Computed values

Formula & Space group & Case & Method & Remark & Conduction band minimum below the vacuum level [eV] \\
\hline
Cs2K2OsO4 & C2/m & (010) surface, 6.4 Å film & r2SCAN+D3(BJ) & - & 0.84 \\
tetragonal LaAuO(101) & P4/nmm, no. 129 & film 14.1 angstroms in thickness & AM05 & - & 3.29 \\
Ga4AlP4As & I-4m2 & (100) surface, 7.8 Å film & HSE12 & - & 3.85 \\
tetragonal LaBiO$_{2}$Te(100) & I4mm, no. 107 & film 8.1 angstroms in thickness & DFT (r2SCAN) & - & 2.21 \\
triclinic LiC$_{2}$HO$_{2}$(010) & P$\bar{1}$, no. 2 & film 9.4 angstroms in thickness & HSE06@PBE & - & 2.79 \\
monoclinic CsTlTeSe$_{2}$(010) & C2/m, no. 12 & film 8.1 angstroms in thickness & DFT (r2SCAN) & - & 3.61 \\
cubic K$_{2}$Po(111) & Fm$\bar{3}$m, no. 225 & film 19.1 angstroms in thickness & HSE12 & - & 1.55 \\
hexagonal BaTlSb(10$\bar{1}$0) & P6$_{3}$mc, no. 186 & film 16.7 angstroms in thickness & hybrid DFT (HSE06) & - & 2.62 \\
CsRbPtC2 & P3m1 & (11-20) surface, 8.2 Å film & hybrid DFT (HSE06) & - & 1.52 \\
tetragonal Pb$_{3}$Sn$_{2}$S$_{3}$Se$_{2}$(110) & I4mm, no. 107 & film 8.9 angstroms in thickness & DFT (PBEsol) & - & 3.65 \\
PbZnTe$_{2}$ & - & two-dimensional structure & DFT (r2SCAN) & doubtful & 4.13 \\
CdAlSbS & R3m & (11-20) surface, 4.3 Å film & N12 & - & 3.01 \\